bare β-Si3N4(0001), surface Si atom (bonded to 3 N, and to O of the adsorbate; 0.2 Å below the adsorbate-free surface's top heavy atom) beside intact adsorbed Ti(OiPr)4, coverage 0.67 per nm² by r²SCAN ΔSCF on r²SCAN+rVV10 geometries (remark: its lab check passed, but had no case like this; the surface is metastable, as it has a lower form) -> core-level Si 2p3/2 binding energy (from the vacuum level of the adsorbate-free surface, calibrated to one measured line) 107.08 eV, core-level Si 2p3/2 binding-energy shift (relative to the substrate's own line) 0.27 eV, initial-state part of the Si 2p3/2 shift (relative to the substrate's own line) 0.23 eV, final-state (screening) part of the Si 2p3/2 shift (relative to the substrate's own line) 0.04 eV
bare wurtzite ZnO(10-10) surface, Si atom (in SiH3; bonded to 3 H, and to O of the surface) of reacted SiH4 (split into SiH3 (on O) and H (on Zn)), surface coverage 0.75 nm⁻² by HSE06 ΔSCF on r²SCAN+rVV10 geometries (remark: its lab check passed, but had no case like this; other products may be lower) -> core-level Si 2p3/2 binding energy (from the vacuum level of the adsorbate-free surface, calibrated to one measured line) 106.79 eV